Within DFT-PBEsol, NbVCo3Cu3 [P-4m2] is found to have an E_f of 0.1 eV per atom.
Within MACE-MPA-0 (machine-learned potential), ordered Ta0.5Nb0.5MoAl6 [Pmmm, orthorhombic] is found to have an E_f of -0.4 eV per atom.
Ba2CaWO6 [I4/m, tetragonal] was studied in DFT-PBE (remark: doubtful: it includes the strain energy of another functional's geometry), where its E_f equals -3.0 eV per atom.
Within DFT-r2SCAN, ordered ZrSi1.5Ge1.5C [R3m, rhombohedral] is found to have an E_f of 0.2 eV per atom.
AuGaSe2 [P3m1] was studied in DFT-PBE, where its E_f equals -0.2 eV per atom.
Within DFT-PBE, a sheet of PdTa2S4Se2 (remark: doubtful: it includes the strain energy of another functional's geometry) is found to have an E_f of -0.8 eV per atom.
NbSn3S8 [P-6m2] was studied in DFT-PBE (remark: doubtful: it includes the strain energy of another functional's geometry), where its E_f equals -0.2 eV per atom.
Within DFT (LDA), ordered CdSn0.5Ge0.5As2 [P1, triclinic] is found to have an E_f of 0.0 eV per atom.